Computed values

Formula; Symmetry; Functional; Result
Co3TeO8; R-3m; r²SCAN+U+rVV10; "CIELAB lightness 50; CIE a* 2; b* coordinate in CIELAB colour space -8; CIE 1976 a,b chroma 8"
CeKMnO6W; No. 160; HSE; computed energy gap 3.0 eV
Ag2AuZn4; No. 65; r²SCAN; mean imaginary dielectric constant ε₂ due to interband transitions at wavelengths of 800 to 2500 nm 41
MnNa2S4Ti; No. 10; r²SCAN; "average Bader volume of Na 8.9 Å3; average Bader volume of Mn 11.0 Å3; average Bader volume of Ti 9.2 Å3; average Bader volume of S 28.0 Å3"